According to GGA-PBE, PbSi2Ge3 (I-4m2, tetragonal) (remark: without LO-TO splitting) has a highest Γ-point phonon frequency of 360 cm-1.

At the GGA-PBEsol level, In4GaPAs4 (Imm2, orthorhombic) (remark: without LO-TO splitting) shows a highest Γ-point phonon frequency of 310 cm-1.

At the PET-OMat-S (machine-learned potential) level, CoPdSi2 (P2_1, monoclinic) (remark: without LO-TO splitting) shows a highest Γ-point phonon frequency of 352 cm-1.

At the MACE-MPA-0 (machine-learned potential) level, Al2PAs (R3m, rhombohedral) (remark: without LO-TO splitting) shows a highest Γ-point phonon frequency of 396 cm-1.